Calculated properties

[HSE03] Ni2B [No. 140]: density of electronic states g(E) within roughly 0.2 eV on either side of the Fermi level = 0.409 states/eV per atom
[HSE06] SrPdAs [No. 194], lattice parameters set to SrPdP values: density of electronic states g(E) within roughly 0.2 eV on either side of the Fermi level = 0.310 states/eV per atom
[PBEsol] YAu2Mg2 [No. 139], lattice parameters set to YAu2Al2 values: density of electronic states g(E) within roughly 0.2 eV on either side of the Fermi level = 0.538 states/eV per atom, unscreened plasma energy averaged over polarisation directions = 6.182 eV, unscreened plasma energy in the basal plane = 6.333 eV, Drude plasma frequency for light polarized along c = 5.868 eV, (ρλ)_avg over directions = 9.443 10⁻¹⁶ Ω m², basal-plane ρλ = 8.726 10⁻¹⁶ Ω m²
[r²SCAN] Ti2Rh [No. 139], ε_biax = -3.6% in the (001) plane (remark: without LO-TO splitting): highest phonon wavenumber at q = 0 (without LO–TO splitting) = 354 cm⁻¹
[PBEsol] YTiZr [No. 156]: lowest optical phonon frequency at Γ (imaginary shown as negative) = 55.18 cm⁻¹
[HSE06+D3(BJ)] C5H3ClN2O2 [P1]: lowest optical phonon frequency at Γ (imaginary shown as negative) = 55.94 cm⁻¹
[r²SCAN] Sc2MnNbO7 [No. 8] (remark: doubtful): orientationally averaged effective hole mass (harmonic average) = 4.266 m_e
[PBEsol] NbAs2 [No. 181]: ρ = 8.194 g/cc, ⟨dNN⟩ = 2.771 Å, lattice parameter along the a axis = 4.872 Å, cell parameter along the c axis = 7.178 Å, mean bond length between the Nb site and its 10 nearest neighbours = 2.800 Å; vs measured: NbAs2 (monoclinic, C2/m): density 7.41 g/cm³
[PET-OMAD-S (machine-learned potential)] Sn3Ge3S4Te2 [No. 8]: compression modulus = 38 GPa
[r²SCAN+rVV10] Fr2AgAsCl6 [No. 225], ε_biax = +2.4% in the (001) plane: E_strain = 5.083 meV atom⁻¹, direction-averaged in-plane stress σip (positive for tension) = 1.110 GPa
[optPBE-vdW] RuAlCl6 [No. 166] (remark: not the ground state): maximum local spin moment = 0.769 μB
[HISS] Cd3SeC3 [No. 187]: density of electronic states g(E) within roughly 0.2 eV on either side of the Fermi level = 0.201 states/eV per atom
[BEEF-vdW] TaNb7Mo4 [No. 139]: formation enthalpy = -0.1 eV per atom
[HSE06] NaCrTiS4 [No. 8], under 2.5 GPa pressure: volume = 19 A^3/atom
[PET-OMAD-S (machine-learned potential)] NaRbBi2S4 [No. 5]: G_VRH = 10.47 GPa, modulus of elasticity (Hill average) = 26.79 GPa, Voigt-Reuss-Hill Poisson ratio ν_VRH = 0.279, longitudinal sound speed in the polycrystalline material = 2.652 km s⁻¹, transverse elastic wave velocity in the polycrystal = 1.468 km s⁻¹, Debye temperature ΘD from the average sound velocity = 160.4 K
[PBEsol] MgZn5Te6 [No. 156]: compression modulus = 47 GPa